TASK on r2SCAN geometries predicts that InGaZnO4 (R3m) doped with tin to 4.9×10²⁰ atoms/cm³ (4% of the indium sites) (ordered uncharged dopants in a crystal with separate gallium and zinc layers, r2SCAN-optimized lattice of the undoped material, spin-orbit effects ignored) (remark: the same calculation in HSE06 missed its lab check) has a rise of the absorption edge (undoped host with as many electrons in rigid bands) of 0.721 eV, an optical effective mass (undoped host with as many electrons in rigid bands) of 0.369 m_e and a unscreened plasma energy (undoped host with as many electrons in rigid bands) of 1.35 eV.
TASK on r2SCAN geometries predicts that the P42/mnm phase of SnO2 containing 1.7×10²¹ chlorine atoms per cm³ in place of 3.12% of its oxygen atoms (periodic impurities in the neutral charge state, lattice vectors from r2SCAN before doping, defect point group C2v, SOC off) (remark: the same calculation in HSE06 missed its lab check; another form is close in energy, and other methods may prefer it) has a rise of the absorption edge (undoped host with as many electrons in rigid bands) of 1.736 eV, an optical effective mass (undoped host with as many electrons in rigid bands) of 0.458 m_e and a unscreened plasma energy (undoped host with as many electrons in rigid bands) of 2.28 eV.
TASK on r2SCAN geometries predicts that Ge-doped InAs (F-43m, 6.6×10²⁰ cm⁻³, 3.7% of As sites substituted) (periodic impurity array (q = 0), undoped r2SCAN+rVV10 latt. params., w/o SOC) (remark: the same calculation in HSE06 missed its lab check) has a rise of the absorption edge of 0.324 eV, an optical effective mass of the holes of 0.466 m_e and a unscreened plasma energy of 1.40 eV.
TASK on r2SCAN geometries gives Be-doped InP (F-43m, 6.1×10²⁰ cm⁻³, 3.12% of In sites substituted) (periodic impurity array (q = 0), undoped r2SCAN+rVV10 latt. params., w/o SOC) (remark: the same calculation in HSE06 missed its lab check) a rise of the absorption edge (undoped host with as many holes in rigid bands) of 0.329 eV, an optical effective mass (undoped host with as many holes in rigid bands) of 0.497 m_e and a unscreened plasma energy (undoped host with as many holes in rigid bands) of 1.30 eV.
r2SCAN predicts that ZnO (P63mc) with Ti on 2.08% of the Zn sites (8.8×10²⁰ cm⁻³) (periodic array of neutral dopants, at the undoped r2SCAN lattice, no spin-orbit coupling) (remark: the same calculation in HSE06 missed its lab check) has a rise of the absorption edge (undoped host with as many electrons in rigid bands) of 1.648 eV, an optical effective mass (undoped host with as many electrons in rigid bands) of 0.523 m_e and a unscreened plasma energy (undoped host with as many electrons in rigid bands) of 2.16 eV.
LAK on r2SCAN geometries gives GaN (P63mc) with Si on 1.39% of the Ga sites (6.1×10²⁰ cm⁻³) (periodic array of neutral dopants, at the undoped r2SCAN lattice, no spin-orbit coupling) (remark: the same calculation in HSE06 missed its lab check) a rise of the absorption edge (undoped host with as many electrons in rigid bands) of 1.049 eV, an optical effective mass (undoped host with as many electrons in rigid bands) of 0.373 m_e and a unscreened plasma energy (undoped host with as many electrons in rigid bands) of 1.50 eV.
TASK on r2SCAN geometries predicts that InAs (F-43m) with Sn on 3.7% of the In sites (6.6×10²⁰ cm⁻³) (periodic array of neutral dopants, at the undoped r2SCAN+rVV10 lattice, no spin-orbit coupling) (remark: the same calculation in HSE06 missed its lab check) has a rise of the absorption edge (undoped host with as many electrons in rigid bands) of 1.403 eV, an optical effective mass (undoped host with as many electrons in rigid bands) of 0.264 m_e and a unscreened plasma energy (undoped host with as many electrons in rigid bands) of 1.85 eV.
TASK on r2SCAN geometries predicts that C-doped InAs (F-43m, 2.8×10²⁰ cm⁻³, 1.56% of As sites substituted) (periodic impurity array (q = 0), undoped r2SCAN+rVV10 latt. params., w/o SOC) (remark: the same calculation in HSE06 missed its lab check) has a rise of the absorption edge (undoped host with as many holes in rigid bands) of 0.245 eV, an optical effective mass (undoped host with as many holes in rigid bands) of 0.451 m_e and a unscreened plasma energy (undoped host with as many holes in rigid bands) of 0.922 eV.
r2SCAN gives the F-43m phase of InAs with Sn-for-In substitution at 6.25% of the In positions (doping level 1.1×10²¹ cm⁻³) (periodic impurity array (q = 0), undoped r2SCAN+rVV10 latt. params., w/o SOC) (remark: the same calculation in HSE06 missed its lab check; the sampled k-points may miss some valleys) a rise of the absorption edge (undoped host with as many electrons in jellium) of 1.555 eV, an optical effective mass (undoped host with as many electrons in jellium) of 0.256 m_e and a unscreened plasma energy (undoped host with as many electrons in jellium) of 2.45 eV.
LAK on r2SCAN geometries gives InGaZnO4 (R3m) doped with antimony to 7.7×10²⁰ atoms/cm³ (6.25% of the zinc sites) (crystal with separate Ga and Zn layers, neutral dopants in a periodic supercell, undoped r2SCAN lattice parameters, Cs site symmetry, without SOC) (remark: the same calculation in HSE06 missed its lab check) a rise of the absorption edge (undoped host with as many electrons in rigid bands) of 0.979 eV, an optical effective mass (undoped host with as many electrons in rigid bands) of 0.394 m_e and a unscreened plasma energy (undoped host with as many electrons in rigid bands) of 1.64 eV.
LAK on r2SCAN geometries predicts that Se-doped InAs (F-43m, 5.6×10²⁰ cm⁻³, 3.12% of As sites substituted) (periodic impurity array (q = 0), undoped r2SCAN+rVV10 latt. params., w/o SOC) (remark: the same calculation in HSE06 missed its lab check; the sampled k-points may miss some valleys) has a rise of the absorption edge (undoped host with as many electrons in jellium) of 1.282 eV, an optical effective mass (undoped host with as many electrons in jellium) of 0.251 m_e and a unscreened plasma energy (undoped host with as many electrons in jellium) of 1.75 eV.
r2SCAN predicts that Mg-doped InP (F-43m, 7.3×10²⁰ cm⁻³, 3.7% of In sites substituted) (periodic impurity array (q = 0), undoped r2SCAN+rVV10 latt. params., w/o SOC) (remark: the same calculation in HSE06 missed its lab check) has a rise of the absorption edge of 0.395 eV, an optical effective mass of the holes of 0.541 m_e and a unscreened plasma energy of 1.36 eV.
r2SCAN predicts that In2O3 (Ia-3) doped with tantalum to 9.5×10²⁰ cm⁻³ (3.12% of the indium sites) (charge-neutral periodic doping, site bonded to 6 oxygen atoms, cell fixed to the undoped r2SCAN lattice, dopant site symmetry 2, no spin-orbit interaction) (remark: the same calculation in HSE06 missed its lab check; another form is close in energy, and other methods may prefer it) has a rise of the absorption edge (undoped host with as many electrons in rigid bands) of 1.716 eV, an optical effective mass (undoped host with as many electrons in rigid bands) of 0.463 m_e and a unscreened plasma energy (undoped host with as many electrons in rigid bands) of 2.38 eV.
TASK on r2SCAN geometries gives Be-substituted GaN (P63mc, Ga-site dopant fraction 2.08%, dopant density 9.2×10²⁰ cm⁻³) (periodic dopants in charge state q = 0, undoped lattice parameters from r2SCAN, w/o SOC) (remark: the same calculation in HSE06 missed its lab check) a rise of the absorption edge (undoped host with as many holes in rigid bands) of 0.235 eV, an optical effective mass (undoped host with as many holes in rigid bands) of 1.41 m_e and a unscreened plasma energy (undoped host with as many holes in rigid bands) of 0.946 eV.
HSE06 on r2SCAN geometries gives Sn-doped InAs (F-43m, 5.6×10²⁰ cm⁻³, 3.12% of In sites substituted) (periodic impurity array (q = 0), undoped r2SCAN+rVV10 latt. params., w/o SOC) (remark: this method missed its lab check) a rise of the absorption edge (undoped host with as many electrons in rigid bands) of 1.467 eV, an optical effective mass (undoped host with as many electrons in rigid bands) of 0.230 m_e and a unscreened plasma energy (undoped host with as many electrons in rigid bands) of 1.83 eV.
LAK on r2SCAN geometries predicts that GaAs (F-43m) with Si on 6.25% of the As sites (1.4×10²¹ cm⁻³) (periodic array of neutral dopants, at the undoped r2SCAN lattice, no spin-orbit coupling) (remark: the same calculation in HSE06 missed its lab check) has a rise of the absorption edge of 0.603 eV, an optical effective mass of the holes of 0.444 m_e and a unscreened plasma energy of 2.06 eV.
LAK on r2SCAN geometries gives C-doped InP (F-43m, 3.1×10²⁰ cm⁻³, 1.56% of P sites substituted) (periodic impurity array (q = 0), undoped r2SCAN+rVV10 latt. params., w/o SOC) (remark: the same calculation in HSE06 missed its lab check) a rise of the absorption edge of 0.137 eV, an optical effective mass of the holes of 0.550 m_e and a unscreened plasma energy of 0.877 eV.
LAK on r2SCAN geometries gives R3m InGaZnO4 with 11.1% of the In atoms replaced by W (1.4×10²¹ cm⁻³) (crystal with separate Ga and Zn layers, neutral dopants in a periodic supercell, undoped r2SCAN lattice parameters, Cs site symmetry, without SOC) (remark: the same calculation in HSE06 missed its lab check; dopant states pin the Fermi level, so the carrier count is an estimate) a rise of the absorption edge (undoped host with as many electrons in rigid bands) of 0.754 eV, an optical effective mass (undoped host with as many electrons in rigid bands) of 0.357 m_e and a unscreened plasma energy (undoped host with as many electrons in rigid bands) of 1.36 eV.
TASK on r2SCAN geometries predicts that Si-doped InAs (F-43m, 6.6×10²⁰ cm⁻³, 3.7% of As sites substituted) (periodic impurity array (q = 0), undoped r2SCAN+rVV10 latt. params., w/o SOC) (remark: the same calculation in HSE06 missed its lab check) has a rise of the absorption edge of 0.386 eV, an optical effective mass of the holes of 0.464 m_e and a unscreened plasma energy of 1.40 eV.
TASK on r2SCAN geometries predicts that substitutional Ge_(1−x)Te_x (Fd-3m, x = 3.12%, [Te] = 1.4×10²¹ cm⁻³) (periodic dopants in charge state q = 0, undoped lattice parameters from r2SCAN, w/o SOC, CB edge taken as Ec(L)) (remark: the same calculation in HSE06 missed its lab check; the sampled k-points may miss some valleys) has a rise of the absorption edge (undoped host with as many electrons in jellium) of 0.830 eV, an optical effective mass (undoped host with as many electrons in jellium) of 0.234 m_e and a unscreened plasma energy (undoped host with as many electrons in jellium) of 4.01 eV.
r2SCAN gives bulk ZnO (P63mc) in which titanium occupies 2.78% of the zinc positions (impurity density 1.2×10²¹ cm⁻³) (periodic dopants in charge state q = 0, undoped lattice parameters from r2SCAN, w/o SOC) (remark: the same calculation in HSE06 missed its lab check) a rise of the absorption edge (undoped host with as many electrons in rigid bands) of 1.891 eV, an optical effective mass (undoped host with as many electrons in rigid bands) of 0.566 m_e and a unscreened plasma energy (undoped host with as many electrons in rigid bands) of 2.39 eV.
HSE06 on r2SCAN geometries gives Se-doped GaAs (F-43m, 8.1×10²⁰ cm⁻³, 3.7% of As sites substituted) (periodic dopants in charge state q = 0, undoped lattice parameters from r2SCAN, w/o SOC) (remark: this method missed its lab check) a rise of the absorption edge (undoped host with as many electrons in rigid bands) of 0.811 eV, an optical effective mass (undoped host with as many electrons in rigid bands) of 0.204 m_e and a unscreened plasma energy (undoped host with as many electrons in rigid bands) of 2.34 eV.
HSE06 on r2SCAN geometries gives the F-43m phase of InP with Be-for-In substitution at 6.25% of the In positions (doping level 1.2×10²¹ cm⁻³) (periodic impurity array (q = 0), undoped r2SCAN+rVV10 latt. params., w/o SOC) (remark: this method missed its lab check) a rise of the absorption edge (undoped host with as many holes in rigid bands) of 0.536 eV, an optical effective mass (undoped host with as many holes in rigid bands) of 0.522 m_e and a unscreened plasma energy (undoped host with as many holes in rigid bands) of 1.80 eV.
HSE06 on r2SCAN geometries gives bulk ZnO (P63mc) in which niobium occupies 2.78% of the zinc positions (impurity density 1.2×10²¹ cm⁻³) (periodic array of neutral dopants, at the undoped r2SCAN lattice, site symmetry m, no spin-orbit coupling) (remark: this method missed its lab check; another form is close in energy, and other methods may prefer it) a rise of the absorption edge (undoped host with as many electrons in rigid bands) of 1.320 eV, an optical effective mass (undoped host with as many electrons in rigid bands) of 0.447 m_e and a unscreened plasma energy (undoped host with as many electrons in rigid bands) of 1.90 eV.